Calculated properties

With r²SCAN+rVV10//rev-vdW-DF2, we obtain for the bond scission of adsorbed Al(CH3)3I that gives Al(CH3)3* and I* on molybdenum (111) (remark: the same calculation in rev-vdW-DF2 missed its lab check) an activation barrier from the adsorbed reactant of 0.22 eV.